DFT results

MACE-MPA-0 (machine-learned potential) predicts that WMo2O8 (C2/m) has a Hill shear modulus of 17.77 GPa, a Young's modulus (Voigt–Reuss–Hill average) of 44.80 GPa, a Voigt-Reuss-Hill Poisson ratio ν_VRH of 0.260, a longitudinal wave speed c_L in a polycrystal of 3.582 km/s, a polycrystalline transverse sound velocity of 2.039 km/s and an elastic Debye temperature θ_D of 258.5 K.
r2SCAN predicts that KYFeCl₆ (P312) has a V/N of 29.1 Å³ per atom.
r2SCAN predicts that Gd2Mn2O7 (C2/m) (remark: doubtful: it includes the strain energy of another functional's geometry) has a ΔH_f of -2.64 eV/atom.
PBEsol gives La₂Pd₄GaAl₃ (P4̄m2) (-3.6% uniaxial strain along [001]) a V/N of 19.1 Å³ per atom.